Computed values

Hf2Ti2VSe10 (C2/m), two-dimensional (2D) nanosheet, 1-layer
functional: r2SCAN+D3(BJ)
energy of cleavage: 0.39 J/m²

Al2B4N5P (R3), two-dimensional (2D) nanosheet, 1-layer
functional: rev-vdW-DF2
energy of cleavage: 0.46 J/m²